DFT results

compound & space group & system & theory & remark & DOS within ~0.2 eV of EF [states/eV per atom] \\
\hline
tetragonal Cu2AgCl4 & P-42m, tetragonal & at 2 gigapascals & r2SCAN-L & doubtful: the average over energy may be far from the value at the Fermi level itself, and can even change the other way & 1.069 \\